Simulation summary

zinc-blende SiGe in F4̄3m, No. 216 by HSE06 → calculated lowest direct bandgap 2.498 eV
SrAsH in R3m, +1.5% biaxial strain in the (0001) plane by PBEsol → effective mass of electrons 0.36 mₑ
SnAuZr in P6₃/mmc, No. 194 by PET-OMAD-S (machine-learned potential) → atomic volume 20 Å³/atom
chromium(VI) fluoride in R3̄, No. 148 by LDA → calculated lowest direct bandgap 1.971 eV
SnZrPb₂O₆ in P4/mmm, No. 123 by LAK → enthalpy of formation -2.2 eV atom⁻¹
KScIn2Br6 in R3, R3 order with 80% unlike pairs by HSE06 → density 3.527 g/cm3, nearest-neighbor distance averaged over all atoms 2.846 angstrom, cell length a 7.985 angstrom, lattice constant c 40.57 angstrom
Cs2CrClBr5 in I4mm, +2.4% biaxial strain in the (001) plane, other dimensions held by r2SCAN → net magnetization 0.2 μ_B/atom
ZnFeSr₂O₆ in Fm3̄m, No. 225, at 9 GPa by PBEsol → density of electronic states g(E) within roughly 0.2 eV on either side of the Fermi level 0.466 states/eV per atom, spin polarization near EF -63.01 %, maximum local spin moment 2.285 μ_B
LaCoPdSb2 in P4/nmm by HSE06 (remark: doubtful: it includes the strain energy of another functional's geometry) → enthalpy of formation -0.8 eV atom⁻¹
Mg3TeSe2 in Immm, +2% biaxial strain in the (010) plane by WC → atomic volume 23 Å³/atom
VAu in Pm-3m by WC → net magnetization 1.2 μ_B/atom
CoKSe₂ in C2/c, No. 15 by PET-OMat-S (machine-learned potential) (remark: not the ground state; without LO-TO splitting) → ω_max(Γ) 298 cm^-1
LiAu2 in Fd-3m, on the lattice of LiPt2 by LDA (remark: without LO-TO splitting) → ω_max(Γ) 348 cm^-1
C₆H₅BrN₂ in P1̄, No. 2 by r2SCAN+D3(BJ) → calculated band gap 2.2 eV
Cd₃MgSe₄ in C2/m, No. 12 by HSE06 → calculated band gap 0.7 eV
Cu₃Ta in Pmmn, No. 59 by MACE-MPA-0 (machine-learned potential) → G_VRH 59.47 GPa, Hill-averaged Young's modulus 160.8 GPa, highest Gamma-point phonon wavenumber of the calculated cell 208.5 cm^-1, Poisson's ratio νH in the Hill approximation 0.352, longitudinal wave velocity of the polycrystalline aggregate 4.768 km s⁻¹, S-wave velocity of the polycrystalline material 2.276 km s⁻¹
ZnAs₂Te in R3m, No. 160 by rev-vdW-DF2 → atomic volume 25 Å³/atom
ZrAlAgTe₄ in I4̄, No. 82 by PBEsol → harmonic mean of the directional hole effective masses 0.524 mₑ
Si₂H₇NS in Cc, No. 9, ε_biax = +0.75% in the (001) plane by TASK (remark: doubtful) → harmonic mean of the directional hole effective masses 1.948 mₑ
KIrS2 in P63/mmc by WC (remark: doubtful: it includes the strain energy of another functional's geometry) → enthalpy of formation -0.8 eV atom⁻¹
GePtO₄ in I4₁md, No. 109 by B3PW91 → calculated lowest direct bandgap 3.066 eV
Al₄Co₅Ti₃ in Pmm2, No. 25, ε_biax = +1.5% in the (010) plane by PBEsol → density of electronic states g(E) within roughly 0.4 eV on either side of the Fermi level 0.721 states/eV per atom, spin polarization near EF -8.25 %, maximum local spin moment 0.482 μ_B, strain energy 4.736 meV per atom, mean in-plane stress (negative in compression) 3.729 GPa
Co₇Ti in Fm3̄m, No. 225, ε_biax = -2.25% in the (001) plane by PBEsol → density of electronic states g(E) within roughly 0.2 eV on either side of the Fermi level 1.264 states/eV per atom, spin polarization near EF -42.36 %, maximum local spin moment 1.332 μ_B, magnetocrystalline anisotropy energy (positive for an easy axis) 0.039 meV per atom, K_MCA (> 0 for an easy axis) 0.594 MJ/m³, atomic orbital magnetic moment (most magnetic element) 0.056 μ_B
Mn₂GeBr₆ in P3̄1m, No. 162 by TASK (remark: doubtful) → effective mass of electrons 3.59 mₑ